{"formula": "SrCaCr₂O₈", "sg": "I4̄m2", "xc": "HSEsol", "calculated direct band gap [eV]": 3.892, "hole effective mass (harmonic mean over directions) [m₀]": 4.780}
{"formula": "TaFeSi", "sg": "Pnma", "case": "titanium replacing tantalum, 1/8 substitution", "xc": "DFT (r2SCAN)", "energy of substitution [eV]": -0.30}
{"formula": "MnFe₅Ni₆", "sg": "C2/m", "xc": "GAM", "calculated band gap [eV]": 0.00}
{"formula": "V₂CS₂", "sg": "P3̄m1", "case": "2D slab, number of layers: 1", "xc": "r²SCAN+D3(BJ)", "electron work function [eV]": 5.62}
{"formula": "HfPt₄Se₉Te", "sg": "P3m1", "case": "neutral platinum-site vacancy (site 4 of 4), cell size N_atoms = 45", "xc": "rVV10", "DOS near EF (about ±0.4 eV) [states/eV per atom]": 0.374}
{"formula": "CePd₂Si₂", "case": "(100)-oriented film, ≈8 Å thick, Ce → La substitution at the outermost Ce sites", "xc": "DFT-PBEsol", "average nearest-neighbor distance ⟨dNN⟩ [Å]": 2.521, "height difference Δz between the highest and lowest atoms [Å]": 6.362, "dNN between a substituted site and the rest of the film [Å]": 3.160}
{"formula": "TiW4", "sg": "I4/m", "xc": "r²SCAN+SOC", "DOS near EF (about ±0.2 eV) [states/eV per atom]": 0.570}
{"formula": "Li₃AlGa₂O₆", "sg": "C2/m", "xc": "hybrid DFT (HSE06)", "calculated largest energy gap near the Fermi level [eV]": 6.438, "calculated energy gap between occupied and unoccupied states [eV]": 6.438}
{"formula": "FrLi2As", "sg": "Pmmn", "xc": "r²SCAN+D3(BJ)+SOC", "CBM effective mass [m₀]": 0.19}
{"formula": "TiNiAl₂ (112̄0)", "sg": "P3m1", "case": "d_slab = 8.4 Å", "xc": "BEEF-vdW", "electron work function [eV]": 3.75}
{"formula": "InGa2N2As", "sg": "Imm2", "case": "neutral Ga vacancy (next to 2 N), 30-atom cell, from the pure elements", "xc": "DFT (r2SCAN)", "defect formation energy [eV]": 0.65}
{"formula": "InGa₆As₅Sb₂", "sg": "Imm2", "case": "neutral gallium-site vacancy (site 5 of 6), cell size N_atoms = 28", "xc": "DFT (r2SCAN)", "avg. 1NN radial relaxation around the defect (+ outward, − inward) [Å]": -0.334, "max. displacement of host atoms [Å]": 0.383}
{"formula": "Pt₆Cu₅As", "sg": "Immm", "case": "neutral platinum-site vacancy (next to 1 As, 7 Cu and 4 Pt), cell size N_atoms = 36", "xc": "DFT (r2SCAN)", "DOS near EF (about ±0.4 eV) [states/eV per atom]": 0.446}
{"formula": "Ba2CdSe2F2", "sg": "P-4m2", "case": "neutral Ba interstitial, 28-atom cell, from the pure elements", "xc": "PET-OMat-S (machine-learned potential)", "defect formation energy [eV]": 0.15}
{"formula": "Nb3W9S16Cl2Te6", "sg": "P3", "case": "close pair", "xc": "DFT (r2SCAN)", "DOS near EF (about ±0.4 eV) [states/eV per atom]": 0.266}
{"formula": "Zr₂Co₂Au", "sg": "P4/mbm", "xc": "DFT (r2SCAN)", "ΔHf [eV atom⁻¹]": -0.33}
{"formula": "Sc₃Cu₃Se₄S₂", "sg": "Cm", "xc": "vdW-DF2", "enthalpy of mixing ΔH_mix from the P3m1 end members ScCuSe₂ and ScCuS₂ [meV atom⁻¹]": 3.891}
{"formula": "Pd₂SnSe₃", "sg": "P3̄", "case": "neutral palladium interstitial, 36-atom cell, μi = μi(pure element)", "xc": "hybrid DFT (HSE06)", "remark": "doubtful: it includes the strain energy of another functional's geometry", "defect formation energy [eV]": -0.69}
{"formula": "ScZrRuAg (110)", "sg": "P4mm", "case": "d_slab = 9.0 Å", "xc": "DFT (r2SCAN)", "calculated band gap [eV]": 0.00}
{"formula": "TiNbSi₄ (100)", "sg": "C2/m", "case": "d_slab = 13.6 Å", "xc": "r²SCAN+SOC", "DOS near EF (about ±0.2 eV) [states/eV per atom]": 0.546}
{"formula": "Cd₃HgZnS₅ (112̄0)", "sg": "R3m", "case": "d_slab = 8.1 Å", "xc": "DFT (r2SCAN)", "EA [eV]": 4.30}
{"formula": "K3Na2I5", "sg": "Immm", "xc": "hybrid DFT (HSE06)", "calculated largest energy gap near the Fermi level [eV]": 4.665, "calculated energy gap between occupied and unoccupied states [eV]": 4.665}
{"formula": "aluminium nitride (AlN)", "sg": "F4̄3m", "case": "ruthenium replacing aluminum, 6.25% Ru-doped", "xc": "DFT (LDA)", "remark": "doubtful: the moment doesn't fit the electron count, so bands are partly filled on this k-mesh", "calculated largest energy gap near the Fermi level [eV]": 1.915, "calculated energy gap between occupied and unoccupied states [eV]": 0.000, "experiment": "undoped AlN (zinc blende, F-43m): band gap = 5.34 eV (indirect)"}
{"formula": "Al3BP3As", "sg": "Pmm2", "case": "Se substituting for As, 1 in 4", "xc": "DFT (LDA)", "remark": "doubtful: it includes the strain energy of another functional's geometry", "energy of substitution [eV]": -0.06}